| Compound | Space group | Case | Method | Remark | Result |
|---|---|---|---|---|---|
| orthorhombic intermetallic FePdPtAu5 | Pmm2, orthorhombic | - | optB88-vdW | not the ground state; doubtful: it includes the strain energy of another functional's geometry | formation energy 0.08 eV per atom |
| orthorhombic intermetallic Mn2Co2Ni3 | Cmmm, orthorhombic | - | r2SCAN meta-GGA | not the ground state | calculated band gap 0.00 eV |
| monoclinic Ge2H12Al2N2 | P2_1/c, monoclinic | - | DFT-LDA | - | hole mass (harmonic mean over directions) 1.384 m_e |
| triclinic C8H6N2O2S4 | P-1, triclinic | - | rVV10 | - | formation energy -0.22 eV per atom |
| triclinic C3H6N8 | P-1, triclinic | P = 4 GPa | rVV10 | doubtful | hole mass (harmonic mean over directions) 3.058 m_e |
| triclinic PF4 | P1, triclinic | - | r2SCAN+D3(BJ) | doubtful | hole mass (harmonic mean over directions) 6.632 m_e |
| LuScMn4C4 | F222 | +2.4% biaxial strain in the (001) plane | r2SCAN meta-GGA | - | volume 11.1 Å³ per atom |
| monoclinic Mg2N2S | C2/m, monoclinic | - | PET-OMat-S (machine-learned potential) | - | volume 13.6 Å³ per atom |